Computed values

formula & symmetry & system & method & remark & result \\
\hline
FeGe2 & I4/mcm & (100) surface, 11.6 Å film & DFT (r2SCAN) & - & density of states within about 0.2 eV of the Fermi level 0.458 states/eV per atom; spin polarisation near the Fermi level -16.88 %; largest spin moment on one atom 2.239 μB \\
monoclinic Ag$_2$CdSiSeTe$_3$ & Cm, monoclinic & (010) facet, 13.1 Å thick film & hybrid DFT (HSE06) & - & computed smallest direct gap 1.489 eV \\
tetragonal Ni$_8$Sb & I4/mmm, tetragonal & (001) facet, 5.4 Å thick film & r2SCAN+rVV10 & - & largest spin moment on one atom 0.689 μB \\
triclinic BaSr$_2$CrF$_8$ & P-1, triclinic & - & DFT (PBEsol) & - & largest spin moment on one atom 3.167 μB \\
monoclinic AuAsTe & C2/m, monoclinic & - & PET-OMAD-S (machine-learned potential) & - & volume 24.6 Å³/atom \\
orthorhombic Cr$_4$FeAl$_6$ & Immm, orthorhombic & - & DFT (PBEsol) & not the ground state & mean distance from Cr to its 8 nearest neighbours 2.584 Å \\
tetragonal SrMgIrGe$_2$ & I-4m2, tetragonal & Ge-site Si (Si$_{\mathrm{Ge}}$), 1 of 10 replaced & hybrid DFT (HSE06) & - & substitution energy -0.08 eV \\
rocksalt ScSe & - & (110) facet, 15.3 Å thick film & DFT (r2SCAN) & - & work function 3.07 eV \\
tetragonal CeOsSi$_3$ & I4mm, tetragonal & (100) facet, 12.5 Å thick film & DFT (r2SCAN) & - & density of states within about 0.2 eV of the Fermi level 0.859 states/eV per atom \\
CoNiInSb & P21 & (100) surface, 14.6 Å film & hybrid DFT (HSE06) & - & work function 4.44 eV \\
monoclinic La$_2$PtGa & P2$_1$/m, monoclinic & neutral Ga vacancy (V$_{\mathrm{Ga}}$), 32 atoms per supercell & DFT (r2SCAN) & - & density of states within about 0.4 eV of the Fermi level 0.853 states/eV per atom \\
orthorhombic Ca$_2$MgO$_3$ & Immm, orthorhombic & O-site P (P$_{\mathrm{O}}$) (site 2 of 2), 1 of 15 replaced & DFT (PBEsol) & - & substitution energy 6.98 eV \\